When hexagonal nickel nitride in P6322 is calculated with PBEsol+DMFT, the long-time d-shell moment in the paramagnet (maximum over sites) is 0.092 μB and the highest instantaneous on-site magnetic moment of the d electrons is 1.072 μB.
We ran PBEsol+DMFT on cubic ordered Zr0.5Ti0.5Zn2 in F-43m and found that its long-time d-shell moment in the paramagnet (maximum over sites) is 1.134 μB and its highest instantaneous on-site magnetic moment of the d electrons is 1.979 μB.
We ran PBEsol+DMFT on the (100) monoclinic Y2Pd2Cu3 surface in C2/m (8.9 Å thick film) and found that its long-time d-shell moment in the paramagnet (maximum over sites) is 0.010 μB, its highest instantaneous on-site magnetic moment of the d electrons is 0.637 μB and its quasiparticle mass enhancement 1/Z is 1.001.
We ran PBEsol+DMFT on a neutral vacant S site (VS) (site 2 of 3) in trigonal TiMn2S6 in P-3m1 (36-atom simulation cell) and found that its long-time d-shell moment in the paramagnet (maximum over sites) is 3.607 μB and its highest instantaneous on-site magnetic moment of the d electrons is 3.788 μB.
When a Lu-on-Ba substitution (LuBa) in 2H-barium nickelate (1 in every 6 substituted) is calculated with PBEsol+DMFT, the long-time d-shell moment in the paramagnet (maximum over sites) is 0.951 μB and the highest instantaneous on-site magnetic moment of the d electrons is 1.327 μB.
We ran PBEsol+DMFT on a neutral vacant Rh site (VRh) in CsCl-type MnRh (32-atom simulation cell) and found that its long-time d-shell moment in the paramagnet (maximum over sites) is 3.803 μB and its highest instantaneous on-site magnetic moment of the d electrons is 3.930 μB.
When a neutral vacant Co site (VCo) (next to 2 Co, 4 Fe and 6 Pd) in tetragonal Fe2Co3Pd3 in P-4m2 (32-atom simulation cell) is calculated with PBEsol+DMFT, the long-time d-shell moment in the paramagnet (maximum over sites) is 2.825 μB and the highest instantaneous on-site magnetic moment of the d electrons is 2.952 μB.
When cubic V3Ni in Pm-3n is calculated with PBEsol+DMFT, the long-time d-shell moment in the paramagnet (maximum over sites) is 0.294 μB, the highest instantaneous on-site magnetic moment of the d electrons is 1.905 μB and the quasiparticle mass enhancement 1/Z is 1.376.
When Zr6MnSn2 in P-62m is calculated with PBEsol+DMFT, the long-time d-shell moment in the paramagnet (maximum over sites) is 0.441 μB, the highest instantaneous on-site magnetic moment of the d electrons is 2.056 μB and the quasiparticle mass enhancement 1/Z is 1.090.
When tetragonal Fe13SnGe2 in P4/mmm is calculated with PBEsol+DMFT, the long-time d-shell moment in the paramagnet (maximum over sites) is 2.454 μB and the highest instantaneous on-site magnetic moment of the d electrons is 2.670 μB.
We ran PBEsol+DMFT on a (010) film of MnPdTe4 (about 8 Å thick ({11-20} on the underlying hexagonal axes)) and found that its long-time d-shell moment in the paramagnet (maximum over sites) is 3.609 μB and its highest instantaneous on-site magnetic moment of the d electrons is 3.757 μB.
When orthorhombic TiWCo6Al4 in Pmmm is calculated with PBEsol+DMFT, the long-time d-shell moment in the paramagnet (maximum over sites) is 0.543 μB, the highest instantaneous on-site magnetic moment of the d electrons is 1.585 μB and the quasiparticle mass enhancement 1/Z is 1.623.
We ran PBEsol+DMFT on the (11-20) rhombohedral AgMnSe2 surface in R3m (5.5 Å thick film) (remark: not the ground state) and found that its long-time d-shell moment in the paramagnet (maximum over sites) is 4.117 μB and its highest instantaneous on-site magnetic moment of the d electrons is 4.208 μB.
When a Pb-on-Sn substitution (PbSn) in tetragonal Mn2AgSnSe4 in I-42m (1 in every 4 substituted) is calculated with PBEsol+DMFT, the long-time d-shell moment in the paramagnet (maximum over sites) is 4.315 μB and the highest instantaneous on-site magnetic moment of the d electrons is 4.373 μB.
We ran PBEsol+DMFT on a neutral vacant Mo site (VMo) in cubic TaMoFe4 in F-43m (24-atom simulation cell) and found that its long-time d-shell moment in the paramagnet (maximum over sites) is 0.740 μB and its highest instantaneous on-site magnetic moment of the d electrons is 1.917 μB.
We ran PBEsol+DMFT on tetragonal TiVGe in I4/mmm and found that its long-time d-shell moment in the paramagnet (maximum over sites) is 0.175 μB, its highest instantaneous on-site magnetic moment of the d electrons is 1.851 μB and its quasiparticle mass enhancement 1/Z is 1.246.